r2SCAN+rVV10 gives hexagonal MnCsI3 in No. 194 a ρ of 4.83 g/cc, a formation energy with respect to competing phases of -18 meV atom⁻¹ and an atomisation energy per atom of 2.96 eV atom⁻¹.
r2SCAN meta-GGA predicts that hexagonal Sn2Mn6ZrGe2As2 in No. 191 has a ρ of 7.32 g/cc, a formation energy with respect to competing phases of 163 meV atom⁻¹, an atomisation energy per atom of 3.68 eV atom⁻¹ and an electronic density of states at the Fermi level N(E_F) of 0.55 per eV per atom.
r2SCAN+rVV10 gives orthorhombic AuBaTeF in No. 64 a ρ of 8.34 g/cc, a formation energy with respect to competing phases of 45 meV atom⁻¹ and an atomisation energy per atom of 4.46 eV atom⁻¹.
In the lab, VScO4 (I41/amd) shows a density of 3600 kg/m³. r2SCAN meta-GGA gives zircon-type VScO4 a ρ of 3.78 g/cc and an atomisation energy per atom of 6.48 eV atom⁻¹.
r2SCAN meta-GGA predicts that orthorhombic BeSiF6 in No. 44 has a ρ of 2.77 g/cc and an atomisation energy per atom of 5.05 eV atom⁻¹.
r2SCAN+rVV10 predicts that monoclinic TaPbO4 in No. 15 has a ρ of 9.61 g/cc, a formation energy with respect to competing phases of 37 meV atom⁻¹ and an atomisation energy per atom of 6.13 eV atom⁻¹.
DFT (PBE) gives monoclinic HfC2N4 in No. 15 a ρ of 3.59 g/cc, a formation energy with respect to competing phases of 26 meV atom⁻¹ and an atomisation energy per atom of 6.68 eV atom⁻¹.
r2SCAN+rVV10 predicts that rhombohedral CeRbTe2 in No. 166 has a ρ of 5.02 g/cc, a formation energy with respect to competing phases of -133 meV atom⁻¹ and an atomisation energy per atom of 4.21 eV atom⁻¹.
r2SCAN meta-GGA predicts that orthorhombic Mn2TiAs in No. 63 has a ρ of 6.79 g/cc, a formation energy with respect to competing phases of 33 meV atom⁻¹, an atomisation energy per atom of 4.04 eV atom⁻¹ and an electronic density of states at the Fermi level N(E_F) of 0.62 per eV per atom.
r2SCAN+rVV10 gives tetragonal TiAg2Br2F4 in No. 139 (spin polarization neglected) a ρ of 4.84 g/cc, an atomisation energy per atom of 4.14 eV atom⁻¹ and an electronic density of states at the Fermi level N(E_F) of 0.21 per eV per atom.
r2SCAN meta-GGA predicts that orthorhombic MgBa2N2 in No. 72 has a ρ of 5.58 g/cc and an atomisation energy per atom of 3.66 eV atom⁻¹.
r2SCAN meta-GGA gives trigonal InFeCdS4 in No. 156 a ρ of 4.17 g/cc and an atomisation energy per atom of 3.47 eV atom⁻¹.
r2SCAN meta-GGA predicts that rhombohedral Tl4CsF5 in No. 166 has a ρ of 7.69 g/cc, a formation energy with respect to competing phases of 56 meV atom⁻¹ and an atomisation energy per atom of 3.36 eV atom⁻¹.
Experiment gives Rb3Bi2Br9 (phase not stated) a density of 4.51 g/cm³ (single crystal). r2SCAN+rVV10 predicts that Rb3Bi2Br9 in P1 has a ρ of 4.58 g/cc.
DFT (PBE) predicts that orthorhombic MnNiCl4 in No. 74 has a ρ of 3.12 g/cc, a formation energy with respect to competing phases of 20 meV atom⁻¹ and an atomisation energy per atom of 3.27 eV atom⁻¹.
DFT (PBE) predicts that AgCrS2 in R-3m has a ρ of 4.77 g/cc, a formation energy with respect to competing phases of -6 meV atom⁻¹ and an atomisation energy per atom of 3.71 eV atom⁻¹.
r2SCAN meta-GGA predicts that monoclinic Bi2CoLa6 in No. 14 has a ρ of 7.08 g/cc, an atomisation energy per atom of 4.25 eV atom⁻¹ and an electronic density of states at the Fermi level N(E_F) of 0.781 per eV per atom.
r2SCAN meta-GGA predicts that trigonal NbSc2LaBa2O9 in No. 150 (spin polarization neglected) has a ρ of 5.95 g/cc and an atomisation energy per atom of 6.73 eV atom⁻¹.
r2SCAN+rVV10 gives rhombohedral ScLiCs2I6 in No. 166 a ρ of 4.52 g/cc, a formation energy with respect to competing phases of -3 meV atom⁻¹ and an atomisation energy per atom of 3.21 eV atom⁻¹.
r2SCAN meta-GGA gives rhombohedral ScEuO3 in No. 148 a ρ of 6.04 g/cc, a formation energy with respect to competing phases of 78 meV atom⁻¹ and an atomisation energy per atom of 6.37 eV atom⁻¹.
r2SCAN meta-GGA gives trigonal Ga2NiS4 in No. 164 a ρ of 3.86 g/cc, a formation energy with respect to competing phases of -31 meV atom⁻¹ and an atomisation energy per atom of 3.91 eV atom⁻¹.
r2SCAN meta-GGA gives Li4Ba3Si2N6 in C2/m a ρ of 4.79 g/cc and an atomisation energy per atom of 4.34 eV atom⁻¹.
DFT (PBE) gives cubic Mg3Nd in No. 221 a ρ of 3.35 g/cc, a formation energy with respect to competing phases of 60 meV atom⁻¹ and an electronic density of states at the Fermi level N(E_F) of 1.22 per eV per atom.
DFT (PBE) gives Y3Ni4B4C3 in I4/mmm a ρ of 5.94 g/cc, a formation energy with respect to competing phases of 0 meV atom⁻¹, an atomisation energy per atom of 6.25 eV atom⁻¹ and an electronic density of states at the Fermi level N(E_F) of 0.31 per eV per atom.
r2SCAN+U gives triclinic ScMn4Ca4O11 in No. 1 a ρ of 4.28 g/cc and a formation energy with respect to competing phases of 77 meV atom⁻¹.
r2SCAN meta-GGA gives Nb5Pd4P4 in I4/m a ρ of 8.62 g/cc, a formation energy with respect to competing phases of 17 meV atom⁻¹, an atomisation energy per atom of 5.60 eV atom⁻¹ and an electronic density of states at the Fermi level N(E_F) of 0.41 per eV per atom.
DFT (PBE) gives tetragonal NiCuBa2O4 in No. 121 a ρ of 6.27 g/cc, a formation energy with respect to competing phases of 130 meV atom⁻¹, an atomisation energy per atom of 4.67 eV atom⁻¹ and an electronic density of states at the Fermi level N(E_F) of 0.83 per eV per atom.
r2SCAN+rVV10 predicts that orthorhombic Pb8Pd2Cs5 in No. 65 has a ρ of 6.81 g/cc, a formation energy with respect to competing phases of 81 meV atom⁻¹, an atomisation energy per atom of 2.79 eV atom⁻¹ and an electronic density of states at the Fermi level N(E_F) of 0.28 per eV per atom.
Experimentally, CrO2H (Pnma) has a density of 4.47 g/cm³ (bracewellite, single crystal). r2SCAN+U gives bracewellite (CrO2H) a ρ of 4.32 g/cc and a formation energy with respect to competing phases of -11 meV atom⁻¹.
r2SCAN+rVV10 gives NaCaVO4 in Cmcm a ρ of 3.09 g/cc, a formation energy with respect to competing phases of 10 meV atom⁻¹ and an atomisation energy per atom of 5.68 eV atom⁻¹.
DFT (PBE) gives hexagonal Li5HS2 in No. 194 a ρ of 1.43 g/cc, a formation energy with respect to competing phases of 35 meV atom⁻¹ and an atomisation energy per atom of 3.14 eV atom⁻¹.
r2SCAN meta-GGA gives tetragonal CuZr2H2 in No. 139 a ρ of 6.60 g/cc, a formation energy with respect to competing phases of 41 meV atom⁻¹ and an electronic density of states at the Fermi level N(E_F) of 0.68 per eV per atom.